First-principles data

Q: What does PET-OMAD-S (machine-learned potential) give for V4InAlC2 in P-6m2?
A: The elastic constant C44 is 118.9 GPa, the Poisson's ratio (Voigt–Reuss–Hill average) is 0.231, the polycrystalline longitudinal sound velocity is 6.967 km/s, the polycrystalline shear wave velocity is 4.121 km/s and the Debye temperature from elastic constants is 588.4 K.